An antimony atom occupying an arsenic lattice site (4-fold site) in La2MnIr4As3 (C222, orthorhombic) (on 1 of 9 sublattice sites) was studied in r²SCAN (remark: not the ground state), where its density of states within about 0.4 eV of the Fermi level equals 0.475 states/eV per atom, its spin polarisation near the Fermi level equals -14.15 %, its net spin moment of the cell equals 12.26 μB and its largest spin moment on one atom equals 3.916 μB.
Bi3TeS3 (Cm, monoclinic) was studied in rev-vdW-DF2, where its density of states within about 0.4 eV of the Fermi level equals 0.336 states/eV per atom.
A gallium atom occupying a silicon lattice site in LaPd2Al4Si (P4/nmm, tetragonal) (on 1 of 4 sublattice sites) was studied in HSE06, where its density of states within about 0.4 eV of the Fermi level equals 0.307 states/eV per atom.
Si substituting for Al (site 1 of 2) in IrAl3 (Pnma) (1 in 24) was studied in GGA-PBEsol, where its density of states within about 0.4 eV of the Fermi level equals 0.272 states/eV per atom.
A copper atom occupying a lithium lattice site in LiIrSn4 (Fmmm, orthorhombic) (on 1 of 4 sublattice sites) was studied in HSE06, where its density of states within about 0.4 eV of the Fermi level equals 0.180 states/eV per atom.
A neutral H interstitial in NiAs-type AlP (P63/mmc) (48-atom cell) was studied in v2-sregTM, where its density of states within about 0.4 eV of the Fermi level equals 0.100 states/eV per atom.
Within HSE06, a neutral zirconium self-interstitial in Zr4NbN4 (I4/m, tetragonal) (36-atom supercell) is found to have a density of states within about 0.4 eV of the Fermi level of 0.289 states/eV per atom.
Ba8CuPt15 (R-3m, rhombohedral) was studied in HSE06, where its density of states within about 0.4 eV of the Fermi level equals 0.352 states/eV per atom.